DFT results

Formula  Symmetry  Method  Result
ZrP2S7  C2  r2SCAN+rVV10  mass per unit volume 2.37 g/cc; atomisation energy per atom 4.16 eV atom⁻¹
InGaS3  R3m  r2SCAN+rVV10  mass per unit volume 4.23 g/cc; energy relative to competing phases 22 meV atom⁻¹; atomisation energy per atom 3.76 eV atom⁻¹
K2Na2BeP2  R-3m  r2SCAN+rVV10  mass per unit volume 1.70 g/cc; energy relative to competing phases 50 meV atom⁻¹; atomisation energy per atom 2.62 eV atom⁻¹
IrCu<sub>2</sub>O<sub>3</sub>  #12  r2SCAN meta-GGA  mass per unit volume 8.64 g/cc; energy relative to competing phases 120 meV atom⁻¹; atomisation energy per atom 4.54 eV atom⁻¹; density of states at the Fermi level 0.31 per eV per atom
LaLuZn2  P4/mmm  r2SCAN meta-GGA  mass per unit volume 7.87 g/cc; energy relative to competing phases 16 meV atom⁻¹; atomisation energy per atom 3.14 eV atom⁻¹; density of states at the Fermi level 0.82 per eV per atom
SrLiSb  #216  DFT-LDA  mass per unit volume 3.80 g/cc
lithium tetrahydrogallate (LiGaH<sub>4</sub>)  #141  r2SCAN+rVV10  mass per unit volume 2.20 g/cc; atomisation energy per atom 2.47 eV atom⁻¹
IBr<sub>2</sub>Cl  #11  rev-vdW-DF2  mass per unit volume 4.12 g/cc; energy relative to competing phases 19 meV atom⁻¹